{"formula": "NbI4", "sg": "Cc", "xc": "DFT-HSE06", "calculated VBM–CBM gap [eV]": 0.90}